compound	symmetry	functional	remark	cell volume per atom [Å³/atom]
MnRu₃	#123	GGA-PBE	doubtful	13.1